According to r2SCAN+rVV10, the band of the O-H stretch of OH bonded to Si (mixed with the O-H stretch of OH bonded to B and Hf; 2 modes per cell) at the reacting site after the step B-O-H* + HfCl4 → B-O-HfCl3* + HCl (earlier: BCl3 binds at O-H and loses Cl as HCl, then H2O replaces the grafted group's Cl with OH, releasing HCl (twice)) on alpha-cristobalite SiO₂ (101) surface carrying 4.9 × 10¹⁴ single silanols/cm² (1.6 nm² cell) (remark: the product may have lower forms) has an average bond length for the stretching mode of 0.964 Å, a bond-parallel Cartesian force constant k∥ between the two bonded atoms of 49.0 eV/Å² and a relative weight of the specified vibration in the band of 73 %.